Computed values

Compound & Symmetry & Method & Bulk modulus [GPa] \\
\hline
Ba$_{2}$PdH$_{4}$ & P2$_{1}$/c & r²SCAN+rVV10 & 37 \\